Relaxed structures from a DFT study of interstitial Ni at the threading screw (c-type) dislocation in AlN (P63mc)

They can include metastable forms and reference structures, such as a clean host or a free molecule. Learned potentials proposed many of the starting structures, and made any amorphous part.

The defect in the perfect supercell (Al336N336Ni, charge +1, net moment 1 μB), relaxed in r2SCAN:
673
Lattice="17.088 -18.8346 0 20.1949 18.8346 0 0 0 9.9566" pbc="T T T"
Al 3.096 1.793 0.007
Al 34.185 1.792 0.008
Ni 17.087 -18.345 0.879
N 15.541 -14.338 1.895
N 18.633 -14.337 1.895
N 21.748 -14.343 1.888
N 10.871 -11.655 1.883
N 23.303 -11.654 1.883
N 13.974 -11.648 1.885
N 17.087 -11.644 1.883
N 20.2 -11.647 1.885
N 9.318 -8.966 1.88
N 12.423 -8.961 1.881
N 15.532 -8.96 1.882
N 18.642 -8.96 1.882
N 21.752 -8.961 1.881
N 24.857 -8.965 1.88
N 7.764 -6.277 1.878
N 10.87 -6.274 1.879
N 13.978 -6.272 1.88
N 17.087 -6.272 1.88
N 20.196 -6.272 1.879
N 23.304 -6.273 1.879
N 26.41 -6.276 1.879
N 29.516 -6.279 1.878
N 6.21 -3.587 1.879
N 9.317 -3.585 1.879
N 12.425 -3.584 1.879
N 15.533 -3.584 1.879
N 18.641 -3.584 1.878
N 21.749 -3.584 1.878
N 24.857 -3.585 1.879
N 27.963 -3.587 1.879
N 31.07 -3.588 1.878
N 1.528 -0.854 1.872
N 4.656 -0.894 1.885
N 7.764 -0.895 1.882
N 10.871 -0.895 1.88
N 13.979 -0.895 1.879
N 17.087 -0.895 1.878
N 20.195 -0.895 1.878
N 23.302 -0.896 1.878
N 26.41 -0.896 1.88
N 29.517 -0.897 1.882
N 32.625 -0.895 1.885
N 35.751 -0.857 1.873
N 3.111 1.799 1.91
N 6.217 1.799 1.887
N 9.32 1.796 1.881
N 12.426 1.795 1.879
N 15.533 1.794 1.878
N 18.641 1.793 1.877
N 21.748 1.793 1.878
N 24.855 1.793 1.879
N 27.961 1.794 1.881
N 31.064 1.797 1.887
N 34.171 1.798 1.91
N 7.766 4.487 1.883
N 10.873 4.485 1.88
N 13.98 4.483 1.878
N 17.087 4.482 1.877
N 20.194 4.482 1.877
N 23.302 4.482 1.878
N 26.409 4.483 1.88
N 29.515 4.486 1.884
N 32.621 4.49 1.888
N 9.321 7.177 1.88
N 12.427 7.174 1.878
N 15.533 7.171 1.877
N 18.64 7.17 1.876
N 21.748 7.17 1.877
N 24.855 7.172 1.878
N 27.961 7.175 1.88
N 10.874 9.866 1.878
N 13.98 9.863 1.877
N 17.087 9.859 1.876
N 20.194 9.858 1.876
N 23.301 9.86 1.877
N 26.407 9.864 1.878
N 18.64 12.547 1.875
N 21.748 12.547 1.875
N 15.535 12.553 1.877
N 24.853 12.555 1.877
N 17.092 15.249 1.876
N 20.194 15.24 1.878
N 23.295 15.251 1.876
N 17.087 -17.02 2.354
Al 13.977 -15.23 2.478
Al 17.087 -15.207 2.539
Al 20.198 -15.229 2.478
Al 12.422 -12.545 2.475
Al 15.531 -12.53 2.471
Al 18.644 -12.53 2.47
Al 21.753 -12.544 2.474
Al 10.871 -9.859 2.47
Al 13.977 -9.85 2.472
Al 23.304 -9.858 2.47
Al 26.409 -9.863 2.469
Al 17.087 -9.848 2.473
Al 20.198 -9.849 2.471
Al 9.32 -7.173 2.469
Al 12.425 -7.166 2.47
Al 15.533 -7.164 2.47
Al 18.642 -7.163 2.47
Al 21.75 -7.165 2.469
Al 24.856 -7.171 2.469
Al 27.961 -7.176 2.468
Al 4.663 -4.49 2.466
Al 7.768 -4.485 2.468
Al 10.874 -4.481 2.469
Al 13.98 -4.478 2.469
Al 17.087 -4.477 2.468
Al 20.195 -4.478 2.468
Al 23.302 -4.48 2.468
Al 26.407 -4.483 2.468
Al 29.512 -4.488 2.468
Al 3.11 -1.793 2.461
Al 6.218 -1.797 2.472
Al 9.322 -1.792 2.47
Al 12.428 -1.791 2.469
Al 15.534 -1.79 2.468
Al 18.641 -1.79 2.467
Al 21.748 -1.791 2.468
Al 24.854 -1.792 2.468
Al 27.959 -1.795 2.47
Al 31.063 -1.798 2.472
Al 34.17 -1.795 2.462
Al 4.678 0.901 2.478
Al 7.774 0.899 2.473
Al 10.876 0.899 2.469
Al 13.981 0.898 2.468
Al 17.087 0.898 2.467
Al 20.194 0.897 2.467
Al 23.3 0.897 2.468
Al 26.405 0.897 2.469
Al 29.507 0.897 2.473
Al 32.603 0.899 2.479
Al 6.218 3.595 2.476
Al 9.323 3.59 2.471
Al 12.428 3.588 2.468
Al 15.534 3.586 2.467
Al 18.64 3.586 2.467
Al 21.747 3.585 2.467
Al 24.854 3.586 2.468
Al 27.959 3.588 2.471
Al 31.064 3.593 2.476
Al 7.77 6.283 2.471
Al 10.874 6.279 2.469
Al 13.98 6.276 2.467
Al 17.086 6.274 2.466
Al 20.194 6.273 2.466
Al 23.301 6.274 2.467
Al 26.407 6.276 2.469
Al 29.512 6.281 2.471
Al 12.426 8.967 2.467
Al 15.532 8.962 2.466
Al 18.639 8.96 2.466
Al 21.748 8.96 2.466
Al 24.856 8.963 2.467
Al 27.961 8.969 2.469
Al 17.084 11.648 2.466
Al 20.194 11.646 2.465
Al 23.304 11.649 2.466
Al 13.978 11.654 2.467
Al 26.41 11.656 2.467
Al 15.529 14.343 2.466
Al 18.636 14.333 2.465
Al 21.751 14.334 2.465
Al 20.194 17.015 2.485
Al 1.617 0.94 2.632
Al 35.665 0.938 2.631
N 13.974 -15.242 4.379
N 20.201 -15.241 4.378
N 12.425 -12.549 4.375
N 15.527 -12.528 4.368
N 18.647 -12.528 4.368
N 21.75 -12.548 4.375
N 10.873 -9.861 4.37
N 13.977 -9.85 4.37
N 17.087 -9.851 4.373
N 23.302 -9.86 4.37
N 26.408 -9.864 4.368
N 20.198 -9.85 4.37
N 9.32 -7.173 4.368
N 12.425 -7.167 4.369
N 15.533 -7.165 4.369
N 18.641 -7.165 4.369
N 21.75 -7.166 4.369
N 24.855 -7.172 4.368
N 27.961 -7.175 4.367
N 4.663 -4.491 4.364
N 7.767 -4.484 4.368
N 10.872 -4.48 4.368
N 13.979 -4.478 4.368
N 17.087 -4.478 4.368
N 20.195 -4.478 4.368
N 23.302 -4.48 4.368
N 26.408 -4.483 4.368
N 29.514 -4.486 4.367
N 3.108 -1.803 4.36
N 6.213 -1.795 4.371
N 9.319 -1.792 4.369
N 12.426 -1.791 4.368
N 15.533 -1.79 4.367
N 18.641 -1.79 4.367
N 21.748 -1.791 4.367
N 24.855 -1.792 4.368
N 27.962 -1.794 4.369
N 31.068 -1.796 4.371
N 34.173 -1.804 4.361
N 4.673 0.898 4.378
N 7.771 0.897 4.372
N 10.874 0.898 4.369
N 13.98 0.898 4.367
N 17.087 0.898 4.367
N 20.194 0.898 4.367
N 23.301 0.897 4.367
N 26.407 0.897 4.369
N 29.51 0.896 4.372
N 32.609 0.897 4.378
N 6.215 3.59 4.377
N 9.32 3.589 4.371
N 12.426 3.588 4.368
N 15.533 3.587 4.367
N 18.64 3.587 4.366
N 21.748 3.587 4.367
N 24.855 3.587 4.368
N 27.962 3.587 4.371
N 31.067 3.589 4.377
N 7.767 6.281 4.371
N 10.872 6.278 4.368
N 13.979 6.277 4.367
N 17.086 6.276 4.366
N 20.194 6.275 4.366
N 23.302 6.275 4.367
N 26.409 6.277 4.368
N 29.515 6.279 4.371
N 12.425 8.967 4.367
N 15.532 8.964 4.366
N 18.64 8.964 4.365
N 21.748 8.964 4.365
N 24.856 8.965 4.366
N 27.962 8.968 4.368
N 13.978 11.655 4.366
N 17.084 11.652 4.365
N 20.194 11.652 4.364
N 23.304 11.652 4.365
N 26.41 11.656 4.366
N 15.53 14.343 4.364
N 18.637 14.338 4.362
N 21.751 14.339 4.362
N 20.194 17.031 4.375
N 17.087 -15.185 4.475
N 1.6 0.878 4.519
N 35.682 0.878 4.519
Al 17.087 -17.019 4.879
Al 17.08 15.227 4.95
Al 20.194 15.215 4.95
Al 23.307 15.228 4.95
Al 15.501 -14.304 4.965
Al 18.674 -14.304 4.965
Al 21.761 -14.336 4.967
Al 10.868 -11.652 4.962
Al 13.971 -11.636 4.961
Al 17.087 -11.639 4.961
Al 20.204 -11.635 4.961
Al 23.307 -11.65 4.962
Al 9.318 -8.966 4.958
Al 12.422 -8.957 4.96
Al 15.532 -8.954 4.96
Al 18.643 -8.954 4.96
Al 21.753 -8.956 4.959
Al 24.857 -8.964 4.958
Al 7.767 -6.279 4.957
Al 10.872 -6.273 4.958
Al 13.979 -6.27 4.958
Al 17.088 -6.268 4.958
Al 20.196 -6.269 4.958
Al 23.304 -6.271 4.958
Al 26.408 -6.277 4.957
Al 29.513 -6.282 4.956
Al 6.217 -3.592 4.957
Al 9.321 -3.586 4.958
Al 12.427 -3.583 4.958
Al 15.534 -3.582 4.957
Al 18.641 -3.582 4.957
Al 21.748 -3.583 4.957
Al 24.855 -3.585 4.957
Al 27.959 -3.589 4.957
Al 31.064 -3.593 4.957
Al 1.565 -0.941 4.981
Al 4.668 -0.898 4.959
Al 7.772 -0.896 4.96
Al 10.876 -0.895 4.958
Al 13.981 -0.894 4.957
Al 17.088 -0.894 4.957
Al 20.194 -0.895 4.957
Al 23.301 -0.895 4.957
Al 26.406 -0.897 4.958
Al 29.509 -0.898 4.96
Al 32.613 -0.9 4.959
Al 35.716 -0.941 4.982
Al 3.159 1.816 4.999
Al 6.23 1.798 4.966
Al 9.327 1.796 4.96
Al 12.429 1.795 4.958
Al 15.534 1.794 4.956
Al 18.641 1.793 4.956
Al 21.747 1.793 4.956
Al 24.852 1.793 4.958
Al 27.955 1.794 4.96
Al 31.051 1.796 4.966
Al 34.123 1.815 5
Al 7.773 4.49 4.962
Al 10.876 4.486 4.958
Al 13.981 4.483 4.957
Al 17.087 4.481 4.956
Al 20.194 4.481 4.956
Al 23.3 4.481 4.957
Al 26.406 4.484 4.958
Al 29.509 4.488 4.962
Al 32.609 4.497 4.967
Al 9.323 7.178 4.959
Al 12.427 7.174 4.957
Al 15.533 7.17 4.956
Al 18.64 7.168 4.955
Al 21.747 7.168 4.955
Al 24.854 7.17 4.957
Al 27.959 7.175 4.959
Al 10.874 9.866 4.957
Al 13.978 9.86 4.956
Al 17.085 9.855 4.955
Al 20.194 9.854 4.955
Al 23.302 9.856 4.955
Al 26.408 9.862 4.957
Al 15.53 12.545 4.954
Al 18.638 12.538 4.954
Al 21.75 12.539 4.954
Al 24.858 12.546 4.955
N 20.194 15.208 6.841
N 15.487 -14.301 6.851
N 18.688 -14.301 6.85
N 21.755 -14.342 6.869
N 10.869 -11.654 6.861
N 23.306 -11.653 6.861
N 13.968 -11.638 6.861
N 17.087 -11.649 6.865
N 20.206 -11.638 6.861
N 9.318 -8.966 6.858
N 12.421 -8.958 6.859
N 15.532 -8.959 6.86
N 18.643 -8.959 6.86
N 21.754 -8.958 6.859
N 24.857 -8.965 6.858
N 7.765 -6.278 6.857
N 10.87 -6.273 6.857
N 13.978 -6.272 6.858
N 17.087 -6.271 6.858
N 20.196 -6.272 6.858
N 23.304 -6.272 6.857
N 26.41 -6.276 6.857
N 29.515 -6.28 6.856
N 6.212 -3.589 6.857
N 9.318 -3.585 6.857
N 12.425 -3.584 6.857
N 15.533 -3.583 6.857
N 18.641 -3.584 6.857
N 21.749 -3.584 6.857
N 24.857 -3.585 6.857
N 27.962 -3.587 6.857
N 31.068 -3.591 6.857
N 1.558 -0.951 6.868
N 35.723 -0.951 6.869
N 4.659 -0.897 6.862
N 7.766 -0.895 6.86
N 10.872 -0.895 6.858
N 13.979 -0.895 6.857
N 17.087 -0.895 6.856
N 20.195 -0.895 6.856
N 23.302 -0.896 6.857
N 26.409 -0.896 6.858
N 29.515 -0.897 6.86
N 32.622 -0.898 6.862
N 3.14 1.81 6.885
N 6.22 1.796 6.867
N 9.322 1.796 6.86
N 12.427 1.794 6.857
N 15.533 1.794 6.856
N 18.641 1.793 6.856
N 21.748 1.793 6.856
N 24.855 1.793 6.857
N 27.96 1.794 6.86
N 31.061 1.795 6.867
N 34.142 1.808 6.886
N 7.769 4.488 6.862
N 10.874 4.485 6.858
N 13.98 4.483 6.856
N 17.087 4.482 6.855
N 20.194 4.481 6.855
N 23.302 4.482 6.856
N 26.408 4.483 6.858
N 29.513 4.486 6.862
N 32.615 4.491 6.869
N 9.321 7.177 6.859
N 12.426 7.173 6.856
N 15.533 7.17 6.855
N 18.64 7.169 6.854
N 21.748 7.169 6.855
N 24.855 7.171 6.856
N 27.961 7.175 6.858
N 10.874 9.866 6.857
N 13.979 9.861 6.855
N 17.086 9.856 6.854
N 20.194 9.855 6.854
N 23.302 9.856 6.854
N 26.408 9.862 6.856
N 15.531 12.546 6.854
N 18.638 12.538 6.852
N 21.75 12.539 6.852
N 24.856 12.547 6.854
N 17.082 15.226 6.85
N 23.305 15.226 6.85
N 17.087 -17.013 7.031
Al 17.087 -15.087 7.33
Al 10.871 -9.859 7.449
Al 23.305 -9.857 7.449
Al 26.409 -9.863 7.447
Al 17.088 -9.846 7.45
Al 9.32 -7.173 7.447
Al 12.425 -7.165 7.448
Al 15.533 -7.163 7.448
Al 18.642 -7.163 7.448
Al 21.751 -7.164 7.448
Al 24.856 -7.171 7.447
Al 27.96 -7.176 7.446
Al 4.669 -4.502 7.444
Al 7.77 -4.487 7.447
Al 10.874 -4.48 7.447
Al 13.98 -4.478 7.447
Al 17.088 -4.477 7.447
Al 20.195 -4.477 7.447
Al 23.302 -4.479 7.447
Al 26.407 -4.484 7.446
Al 29.51 -4.489 7.446
Al 3.134 -1.831 7.443
Al 6.222 -1.798 7.448
Al 9.324 -1.793 7.448
Al 12.428 -1.791 7.447
Al 15.534 -1.79 7.446
Al 18.641 -1.79 7.446
Al 21.748 -1.791 7.446
Al 24.853 -1.792 7.447
Al 27.957 -1.795 7.448
Al 31.059 -1.8 7.448
Al 34.147 -1.832 7.444
Al 1.629 0.84 7.358
Al 35.653 0.84 7.359
Al 10.877 0.898 7.448
Al 13.982 0.898 7.446
Al 17.087 0.898 7.446
Al 20.194 0.898 7.445
Al 23.3 0.897 7.446
Al 26.404 0.896 7.448
Al 9.324 3.59 7.45
Al 12.428 3.588 7.447
Al 15.534 3.586 7.445
Al 18.64 3.585 7.445
Al 21.747 3.585 7.445
Al 24.853 3.586 7.447
Al 27.958 3.588 7.45
Al 7.771 6.283 7.45
Al 10.874 6.279 7.447
Al 13.979 6.275 7.446
Al 17.086 6.273 7.445
Al 20.194 6.272 7.444
Al 23.301 6.273 7.445
Al 26.407 6.276 7.447
Al 12.425 8.966 7.446
Al 15.531 8.961 7.444
Al 18.639 8.959 7.444
Al 21.748 8.959 7.444
Al 24.856 8.961 7.445
Al 27.962 8.967 7.447
Al 17.082 11.644 7.443
Al 20.194 11.642 7.442
Al 23.306 11.644 7.444
Al 13.975 11.651 7.445
Al 26.412 11.652 7.446
Al 15.523 14.332 7.444
Al 18.634 14.322 7.441
Al 21.753 14.322 7.441
Al 20.194 16.981 7.432
Al 13.964 -15.227 7.471
Al 20.21 -15.226 7.471
Al 12.42 -12.543 7.453
Al 15.517 -12.512 7.461
Al 18.658 -12.512 7.461
Al 21.756 -12.542 7.453
Al 13.974 -9.845 7.451
Al 20.201 -9.844 7.451
Al 4.686 0.895 7.469
Al 7.777 0.898 7.452
Al 29.505 0.896 7.452
Al 32.596 0.893 7.47
Al 6.222 3.594 7.455
Al 31.06 3.592 7.455
Al 29.512 6.281 7.45
Al 17.089 -16.922 9.11
N 17.088 -15.125 9.253
N 10.874 -9.863 9.349
N 17.087 -9.851 9.348
N 20.197 -9.852 9.35
N 23.301 -9.862 9.349
N 26.407 -9.865 9.347
N 9.32 -7.174 9.347
N 12.425 -7.168 9.347
N 15.533 -7.166 9.348
N 18.641 -7.165 9.348
N 21.749 -7.167 9.347
N 24.855 -7.172 9.347
N 27.96 -7.176 9.346
N 4.667 -4.497 9.345
N 7.768 -4.485 9.346
N 10.873 -4.481 9.347
N 13.979 -4.479 9.346
N 17.087 -4.478 9.346
N 20.195 -4.478 9.346
N 23.302 -4.48 9.346
N 26.408 -4.483 9.346
N 29.513 -4.487 9.346
N 3.131 -1.824 9.342
N 6.216 -1.795 9.348
N 9.32 -1.792 9.348
N 12.426 -1.791 9.346
N 15.533 -1.79 9.346
N 18.641 -1.79 9.345
N 21.748 -1.791 9.345
N 24.855 -1.792 9.346
N 27.961 -1.794 9.348
N 31.065 -1.797 9.348
N 34.15 -1.825 9.342
N 1.555 0.86 9.303
N 10.872 0.898 9.348
N 13.979 0.898 9.346
N 17.087 0.898 9.345
N 20.195 0.898 9.345
N 23.302 0.898 9.346
N 26.41 0.897 9.348
N 35.728 0.861 9.306
N 9.317 3.588 9.349
N 12.425 3.588 9.346
N 15.532 3.587 9.345
N 18.64 3.586 9.345
N 21.748 3.586 9.345
N 24.856 3.586 9.346
N 27.964 3.587 9.349
N 7.765 6.28 9.35
N 10.872 6.278 9.347
N 13.978 6.276 9.345
N 17.086 6.275 9.344
N 20.194 6.274 9.344
N 23.303 6.275 9.345
N 26.41 6.276 9.347
N 29.517 6.278 9.35
N 12.424 8.966 9.345
N 15.531 8.963 9.344
N 18.639 8.962 9.344
N 21.749 8.962 9.344
N 24.858 8.963 9.345
N 27.963 8.967 9.347
N 17.082 11.648 9.343
N 20.194 11.648 9.343
N 23.306 11.648 9.343
N 13.976 11.653 9.345
N 26.412 11.654 9.345
N 15.526 14.337 9.344
N 18.632 14.326 9.342
N 21.756 14.327 9.342
N 20.194 16.962 9.313
N 13.994 -15.25 9.37
N 20.181 -15.249 9.37
N 12.428 -12.554 9.353
N 21.747 -12.553 9.352
N 15.527 -12.533 9.358
N 18.648 -12.532 9.358
N 13.977 -9.852 9.35
N 4.65 0.896 9.367
N 7.764 0.898 9.352
N 29.518 0.896 9.352
N 32.632 0.894 9.367
N 6.209 3.589 9.354
N 31.073 3.587 9.355
Al 21.751 -14.342 9.946
Al 10.87 -11.655 9.94
Al 23.305 -11.653 9.94
Al 13.971 -11.64 9.944
Al 17.087 -11.636 9.941
Al 20.204 -11.639 9.944
Al 9.319 -8.967 9.937
Al 12.422 -8.958 9.939
Al 15.532 -8.955 9.939
Al 18.643 -8.954 9.939
Al 21.753 -8.957 9.938
Al 24.857 -8.965 9.937
Al 7.768 -6.28 9.935
Al 10.872 -6.273 9.936
Al 13.979 -6.27 9.937
Al 17.088 -6.269 9.937
Al 20.196 -6.269 9.937
Al 23.303 -6.272 9.936
Al 26.408 -6.277 9.936
Al 29.512 -6.282 9.935
Al 6.219 -3.593 9.935
Al 9.322 -3.586 9.936
Al 12.427 -3.583 9.936
Al 15.534 -3.582 9.936
Al 18.641 -3.582 9.935
Al 21.748 -3.583 9.935
Al 24.855 -3.585 9.936
Al 27.959 -3.588 9.936
Al 31.062 -3.594 9.935
Al 1.574 -0.981 9.874
Al 35.707 -0.982 9.876
Al 4.673 -0.902 9.943
Al 7.772 -0.896 9.939
Al 10.875 -0.895 9.937
Al 13.981 -0.894 9.935
Al 17.087 -0.894 9.935
Al 20.194 -0.895 9.935
Al 23.301 -0.895 9.935
Al 26.406 -0.897 9.937
Al 29.509 -0.898 9.939
Al 32.608 -0.903 9.944
Al 6.217 1.798 9.945
Al 9.323 1.796 9.939
Al 12.428 1.795 9.936
Al 15.534 1.794 9.935
Al 18.641 1.793 9.934
Al 21.747 1.793 9.935
Al 24.853 1.793 9.936
Al 27.959 1.794 9.939
Al 31.064 1.796 9.945
Al 7.769 4.488 9.94
Al 10.874 4.485 9.937
Al 13.98 4.483 9.935
Al 17.087 4.481 9.934
Al 20.194 4.48 9.934
Al 23.301 4.481 9.935
Al 26.407 4.483 9.937
Al 29.513 4.486 9.94
Al 32.619 4.491 9.947
Al 9.322 7.177 9.937
Al 12.426 7.173 9.935
Al 15.532 7.169 9.934
Al 18.64 7.167 9.933
Al 21.748 7.167 9.934
Al 24.855 7.169 9.935
Al 27.961 7.174 9.937
Al 10.873 9.865 9.935
Al 13.978 9.859 9.934
Al 17.084 9.852 9.933
Al 20.194 9.851 9.933
Al 23.303 9.853 9.934
Al 26.41 9.86 9.935
Al 15.528 12.541 9.934
Al 18.636 12.53 9.932
Al 21.752 12.531 9.932
Al 24.86 12.542 9.934
Al 17.076 15.213 9.935
Al 20.194 15.191 9.932
Al 23.312 15.214 9.935
Al 15.531 -14.32 9.95
Al 18.644 -14.32 9.95
